V7Sn in I4/mmm, (100) surface, 10.6 Å film by DFT (LDA) (remark: doubtful: it includes the strain energy of another functional's geometry) -> surface energy 2.50 J/m²
V2Al3 in P4132, (001) surface, 10.0 Å film by DFT-PBEsol -> surface energy 1.83 J/m²
Y3AuAl3Si2(10-10) in P-62m, slab thickness = 12.0 Å by DFT-PBEsol -> surface energy 1.26 J/m²
TiMnFeCo in F-43m, (110) surface, 4.0 Å film by SevenNet-0 (machine-learned potential) -> surface energy 1.75 J/m²
La3RhPt2Sn3(10-10) in P-62m, slab thickness = 13.1 Å by DFT-r2SCAN -> surface energy 1.15 J/m²
NiCuAl2 in P4/mmm, (110) surface, 8.2 Å film by LDA (VWN) (remark: doubtful: it includes the strain energy of another functional's geometry) -> surface energy 1.60 J/m²
La2NiGaSi2(010) in Imm2, slab thickness = 6.3 Å by PET-OMat-S (machine-learned potential) -> surface energy 1.16 J/m²
HfZrCoSi2(010) in C2/m, slab thickness = 3.8 Å by DFT-r2SCAN -> surface energy 2.51 J/m²
TiTaMo2(001) in Cmcm, slab thickness = 9.0 Å by DFT-PBEsol -> surface energy 2.59 J/m²
AuIn4Sb(11-20) in R-3m, slab thickness = 4.6 Å by PET-MAD-S 1.6 (machine-learned potential) -> surface energy 0.51 J/m²
TiTa5W6(001) in Immm, slab thickness = 13.6 Å by DFT-HSE06 (remark: doubtful: it includes the strain energy of another functional's geometry) -> surface energy 3.12 J/m²
T-YNbO4(001), slab thickness = 13.6 Å by DFT-HSE06 -> surface energy 0.86 J/m²
Ta2CN in P-6m2, (11-20) surface, 4.5 Å film by r2SCAN+SOC (remark: doubtful: it includes the strain energy of another functional's geometry) -> surface energy 3.11 J/m²
InGaTe2(101) in I4/mcm, slab thickness = 13.0 Å by DFT-HSE06 (remark: doubtful: it includes the strain energy of another functional's geometry) -> surface energy 0.32 J/m²
GeSc2Te4 in I-4m2, (100) surface, 14.6 Å film by DFT-r2SCAN -> surface energy 0.28 J/m²
Cs2CuAuCl6(100) in I4/mmm, slab thickness = 14.2 Å by DFT-r2SCAN -> surface energy 0.15 J/m²